NiTa2O6 (space group P42/mnm), (001) surface, 18.0 Å film
functional: DFT (PBEsol)
calculated bandgap: 0.26 eV

Te4O9 (space group #148), magnesium-for-tellurium substitution (6-fold site), 1/8 substitution
functional: MACE-MPA-0 (machine-learned potential)
remark: doubtful: it includes the strain energy of another functional's geometry
substitutional energy: 1.53 eV

Cr2PbBaO8 (space group #82)
functional: HSE06 hybrid DFT
volume: 15.0 Å3/atom

CoAc4Cl5 (space group #71)
functional: r2SCAN meta-GGA
heat of formation: -1.86 eV per atom

ZnRh2Mo (space group #123)
functional: DFT-LDA
density of electronic states g(E) within roughly 0.2 eV on either side of the Fermi level: 0.623 states/eV per atom
average band velocity magnitude at EF: 5.293 10⁵ m/s
arithmetic mean of the Voigt and Reuss shear moduli: 125.2 GPa
polycrystalline Young's modulus (Hill): 323.5 GPa
C11: 464.3 GPa
C12: 134.1 GPa

In4Al3P4As3 (space group Cm), Ge substituting for P (site 3 of 4), 1 in 12
functional: DFT (PBEsol)
remark: doubtful
net spin magnetisation per cell: 0.114 μ_B
highest spin magnetic moment among all atomic sites: 0.014 μ_B

Ca2YGa6, (10-10) film, about 13 Å thick ({11-20} on the underlying hexagonal axes), with Sr for the outermost Ca
functional: DFT-LDA
density of electronic states g(E) within roughly 0.2 eV on either side of the Fermi level: 0.565 states/eV per atom

In2Pt4YCa (space group #187), neutral indium-on-yttrium antisite, 32-atom simulation cell
functional: r2SCAN meta-GGA
density of electronic states g(E) within roughly 0.4 eV on either side of the Fermi level: 0.411 states/eV per atom

BiAg5Ba2S6 (space group #12)
functional: r2SCAN meta-GGA
lattice constant a: 13.85 angstrom
lattice parameter b: 4.234 angstrom
lattice constant c: 11.36 angstrom

GaIn7P5As3 (space group #156), neutral phosphorus vacancy (site 3 of 5), 48-atom simulation cell
functional: HLE17
highest spin magnetic moment among all atomic sites: 0.096 μ_B

Ag2CoIrTe4 (space group P2/m)
functional: r2SCAN meta-GGA
volume: 26.4 Å3/atom

(001)-oriented MoSi2O6 surface (space group #15), 9.7 Å thick film
functional: HSE06 hybrid DFT
calculated minimum direct band gap: 1.467 eV

Ru4Ba4As3PF4 (space group #107)
functional: DFT (PBEsol)
BaRuPF–BaRuAsF mixing energy (P4/nmm endmembers as reference): -1.369 meV per atom

InIr2Ti (space group #139)
functional: DFT (PBEsol)
heat of formation: -0.56 eV per atom

Ga2Cd2ZnLa2 (space group #8)
functional: SevenNet-0 (machine-learned potential)
arithmetic mean of the Voigt and Reuss shear moduli: 13.37 GPa
polycrystalline Young's modulus (Hill): 37.20 GPa
frequency of the highest optical mode at Γ in the computed cell: 142.3 1/cm
La2Zn3Ga2–La2Cd3Ga2 mixing energy (C2/m endmembers as reference): -1.106 meV per atom
polycrystalline Poisson's ratio ν (Hill average): 0.391
longitudinal wave velocity of the polycrystalline aggregate: 3.263 km/s

SrRaBr4 (space group #166), neutral radium vacancy, 24-atom host supercell, chemical potentials taken from the elemental phases
functional: r2SCAN meta-GGA
defect formation enthalpy ΔHf: 9.70 eV

Mo5Se9Te (space group #8)
functional: DFT-LDA
remark: doubtful
conduction-band effective mass: 0.67 m_0

Zn4SSeTe2 (space group #160), neutral tellurium vacancy (site 2 of 2), 32-atom host supercell, chemical potentials taken from the elemental phases
functional: r2SCAN meta-GGA
defect formation enthalpy ΔHf: 3.33 eV

Ti4Ru2Ir (space group P-1)
functional: r²SCAN+SOC
remark: doubtful: it includes the strain energy of another functional's geometry
Ti4Ir3–Ti4Ru3 mixing energy (R-3 endmembers as reference): -40.34 meV per atom

(110)-oriented Zn4Zr5Sc surface (space group #123), 4.6 Å thick film
functional: DFT (PBEsol)
density of electronic states g(E) within roughly 0.2 eV on either side of the Fermi level: 1.544 states/eV per atom

K3Ir2O6 (space group R-3), Ba substituting for K, 1 in 12
functional: HSE06 hybrid DFT
calculated maximum bandgap in the neighbourhood of the Fermi energy: 1.099 eV
calculated energy gap between occupied and unoccupied states: 1.099 eV
net spin magnetisation per cell: 1 μ_B
highest spin magnetic moment among all atomic sites: 0.833 μ_B

Ca3S5O (space group #44)
functional: r2SCAN meta-GGA
remark: doubtful: the cell and its end members may not have kept one structure
CaO2–CaS2 mixing energy (Immm endmembers as reference): -7.325 meV per atom

Mg7CuSi4 (space group Pm), far pair
functional: PBEsol+D3(BJ)
remark: doubtful: it includes the strain energy of another functional's geometry
pair interaction energy (negative = attractive): -0.084 eV

VTe5 (space group #63), nanosheet, 1 layer thick
functional: r²SCAN+D3(BJ)
net magnetic moment μ: 0.16 μB/atom